DFT results

SrInSn (space group P63mc) / DFT-LDA / DOS near EF (about ±0.2 eV) 0.533 states/eV per atom
CuGaSn (space group Fmmm) / BLYP / DOS near EF (about ±0.2 eV) 0.371 states/eV per atom
LaZrBi (space group P4/nmm) / WC / DOS near EF (about ±0.2 eV) 1.012 states/eV per atom
orthorhombic Mn2B2Si (space group Cmmm), -2.4% biaxial (001) strain at constant perpendicular cell length / HSE06 hybrid DFT / DOS near EF (about ±0.2 eV) 0.182 states/eV per atom / energy relative to the unstrained structure 26.22 meV/atom / direction-averaged in-plane stress σip (positive for tension) -22.54 GPa
CuAsS (space group P-3m1) / MS0 / DOS near EF (about ±0.2 eV) 0.265 states/eV per atom
rocksalt lanthanum monoxide, ε_biax = +3% in the (001) plane / HISS+SOC / DOS near EF (about ±0.2 eV) 0.416 states/eV per atom / mean Fermi speed 8.808 10⁵ m/s
monoclinic ScHfTi2N4 (space group P2/m) / GGA-PBEsol / DOS near EF (about ±0.2 eV) 0.349 states/eV per atom / Hill shear modulus 185.1 GPa / Young's modulus E in the Hill approximation 451.7 GPa / Poisson's ratio (Voigt–Reuss–Hill average) 0.220 / speed of sound (longitudinal, polycrystalline) 8.235 km/s / vt (polycrystal) 4.934 km/s
rhombohedral BaZrP2 (space group R-3m) / vdW-DF-C09 / DOS near EF (about ±0.2 eV) 0.193 states/eV per atom / mean Fermi speed 5.527 10⁵ m/s
cubic ZnN (space group F-43m) / GGA-PBEsol / DOS near EF (about ±0.2 eV) 0.753 states/eV per atom / mean Fermi speed 4.641 10⁵ m/s
cubic CuAl (space group Pm-3m), ε_biax = +1.6% in the (001) plane / HSE06 hybrid DFT / DOS near EF (about ±0.2 eV) 0.267 states/eV per atom / mean Fermi speed 9.395 10⁵ m/s / direction-averaged in-plane stress σip (positive for tension) -0.109 GPa
tetragonal PtAlSi (space group P4/nmm), using the PtGaSi cell parameters / TASK / DOS near EF (about ±0.2 eV) 0.285 states/eV per atom
hexagonal Ti3Co (space group P6_3/mmc) / DFT-LDA / DOS near EF (about ±0.2 eV) 1.611 states/eV per atom
B19 WIr (space group Pmma), ε_biax = -1.5% in the (010) plane / GGA-PBEsol / DOS near EF (about ±0.2 eV) 0.589 states/eV per atom / mean Fermi speed 5.970 10⁵ m/s / energy relative to the unstrained structure 16.52 meV/atom / direction-averaged in-plane stress σip (positive for tension) -12.41 GPa
monoclinic CuAgHgSnSe2Te2 (space group C2) / DFT-LDA / DOS near EF (about ±0.2 eV) 0.112 states/eV per atom
cubic HfFe5 (space group F-43m), +3.6% axial strain along [110] at fixed cross-section / GGA-PBEsol / DOS near EF (about ±0.2 eV) 0.785 states/eV per atom / spin polarization around the Fermi energy -20.20 % / largest single-site spin moment (m_max) 2.870 μ_B / energy relative to the unstrained structure 13.92 meV/atom / axial stress under uniaxial loading (tensile positive) 9.953 GPa
orthorhombic Zr2TaNbGe2 (space group Immm) / optB88-vdW / DOS near EF (about ±0.2 eV) 0.495 states/eV per atom
orthorhombic tungsten disilicide (space group Fddd) / TM / DOS near EF (about ±0.2 eV) 0.289 states/eV per atom
rhombohedral Si5C2Ge3 (space group R3m) / r2SCAN+SOC / DOS near EF (about ±0.2 eV) 0.110 states/eV per atom
half-Heusler ScPtSn / GGA-PBEsol / DOS near EF (about ±0.2 eV) 0.898 states/eV per atom / mean Fermi speed 3.504 10⁵ m/s / directionally averaged bare plasma frequency 4.155 eV / (ρλ)_avg over directions 11.97 10⁻¹⁶ Ω m²
cubic Cu3SbSe4 (space group P-43m), using the Cu3AsSe4 cell parameters / r2SCAN meta-GGA / DOS near EF (about ±0.2 eV) 0.248 states/eV per atom
hexagonal Hf2GaC (space group P6_3/mmc) / r2SCAN-L / DOS near EF (about ±0.2 eV) 0.289 states/eV per atom
trigonal RuPt3Ni2 (space group P3m1) / vdW-DF-cx / DOS near EF (about ±0.2 eV) 1.738 states/eV per atom / spin polarization around the Fermi energy -41.70 % / largest single-site spin moment (m_max) 0.770 μ_B
tetragonal Cu3Sn (space group I4/mmm), using the Cu3Ge cell parameters / r2SCAN meta-GGA / DOS near EF (about ±0.2 eV) 0.192 states/eV per atom / mean Fermi speed 11.30 10⁵ m/s / directionally averaged bare plasma frequency 8.245 eV / intraband plasma energy for polarisation parallel to the basal plane 8.282 eV / unscreened plasma frequency along c 8.172 eV / (ρλ)_avg over directions 9.006 10⁻¹⁶ Ω m²
orthorhombic Ta5Mo3 (space group Cmmm) / HSE06 hybrid DFT / DOS near EF (about ±0.2 eV) 0.693 states/eV per atom